First-principles data

DFT (PBEsol) gives the Ca_Pt[0] defect (8-fold site) in Ca4Pt3Ag (#166) (periodic cell with 32 atoms) a density of states N(E) averaged over approximately EF ± 0.4 eV of 0.409 states/eV per atom. DFT (r2SCAN) predicts that NbTi2Si3C6 (#156) has a density of states N(E) averaged over approximately EF ± 0.4 eV of 0.249 states/eV per atom. vdW-DF3-opt2 predicts that Ge2TeSe6 (#12) has a density of states N(E) averaged over approximately EF ± 0.4 eV of 0.250 states/eV per atom. hybrid DFT (HSE06) predicts that CuTl2PbN6O12 (Fmmm) has a density of states N(E) averaged over approximately EF ± 0.4 eV of 0.000 states/eV per atom and a largest atomic spin magnetic moment of 0.681 μB. r2SCAN+SOC predicts that a neutral Al vacancy (14-fold site) in Ru2PtAl3 (Cmmm) (24-atom cell) has a density of states N(E) averaged over approximately EF ± 0.4 eV of 0.595 states/eV per atom. DFT (r2SCAN) predicts that the Re_Mn defect in Hf2MnB2 (#127) (substituted fraction x = 1/6) has a density of states N(E) averaged over approximately EF ± 0.4 eV of 0.353 states/eV per atom. hybrid DFT (HSE06) predicts that In3Sn (#221) (remark: doubtful) has a density of states N(E) averaged over approximately EF ± 0.4 eV of 0.492 states/eV per atom. v2-sregTM predicts that the V_Hf[0] defect (next to 1 Cu and 7 Zn) in Hf6CuZn5 (#12) (periodic cell with 24 atoms) has a density of states N(E) averaged over approximately EF ± 0.4 eV of 0.833 states/eV per atom.